First-principles data

At the r2SCAN+rVV10 level, initially bare Ta(110), after adsorbing 3.3 Cl per nm² (0.92 nm² cell) (remark: from a provisional projection) shows a mean ICOHP of the intact back bonds to Ta before the modification (surface Ta bonded to 1 Cl of the added atoms) of -2.38 eV and a mean ICOHP of the intact back bonds to Ta after the modification (surface Ta bonded to 1 Cl of the added atoms) of -2.28 eV.